tetragonal calcium nickel tin germanide (CaNiSnGe2) in I4mm, No. 107; WC (remark: doubtful: it includes the strain energy of another functional's geometry); E_f -0.44 eV atom⁻¹
Ti2Mo2GeSi in P4mm; DFT-PBEsol; E_f -0.32 eV atom⁻¹
triclinic SnZnGePAs in P1, No. 1; DFT-PBEsol; E_f -0.04 eV atom⁻¹
orthorhombic GaAgSeS in Pmm2, No. 25, 3 + 3 superlattice; DFT-PBEsol; E_f -0.43 eV atom⁻¹
monoclinic Sn2Ir2SeS in Pc, No. 7, 2 + 2 superlattice; DFT (LDA) (remark: doubtful: it includes the strain energy of another functional's geometry); E_f -0.46 eV atom⁻¹
tetragonal platinum gallium silicide (PtGaSi) in P4/nmm, No. 129; hybrid DFT (HSE06) (remark: doubtful: it includes the strain energy of another functional's geometry); E_f -0.64 eV atom⁻¹
Sc2Ni8ZnAu in P-4m2, 1 + 1 superlattice; MS2 (remark: doubtful: it includes the strain energy of another functional's geometry); E_f -0.38 eV atom⁻¹
hexagonal strontium nickel sulfide (SrNiS3) in P6_3/mmc, No. 194; r2SCAN+rVV10; E_f -1.11 eV atom⁻¹
tetragonal Mg2GeSiN4 in I-4, No. 82; RPA@r2SCAN; E_f -0.98 eV atom⁻¹
trigonal silver aluminum gallium oxide (Ag2AlGaO4) in P-3m1, No. 164, 1 + 1 superlattice; RPA@r2SCAN; E_f -1.82 eV atom⁻¹
orthorhombic Nb5V5Cr2 intermetallic in Pmmm, No. 47, 1 + 1 superlattice; DFT (r2SCAN); E_f 0.13 eV atom⁻¹
CoPdMnNi in P3m1, 3 + 3 superlattice; DFT (r2SCAN) (remark: doubtful); E_f 0.01 eV atom⁻¹
PtAuAl in Cmmm, 1 + 1 superlattice; DFT (r2SCAN); E_f -0.59 eV atom⁻¹
tetragonal GeSnC in I4_1md, No. 109; DFT (LDA) (remark: doubtful: it includes the strain energy of another functional's geometry); E_f 0.86 eV atom⁻¹
orthorhombic TiTaMoCo intermetallic in Imm2, No. 44; MACE-MPA-0 (machine-learned potential); E_f -0.09 eV atom⁻¹
monoclinic LaTaO4 (lanthanum tantalate) in P2/c, No. 13; DFT (r2SCAN); E_f -3.56 eV atom⁻¹